We ran r²SCAN on the CaF8Zn3 (010) surface in Cm (CaF8Zn3-terminated, with CaF8Zn3 beneath, from the bulk band edges) and found that its ionization energy is 7.56 eV. When the (001) facet of angelellite (As2Fe4O11) (O-terminated, with FeO beneath, from the bulk band edges) is calculated with HSE06, the EA is 4.24 eV.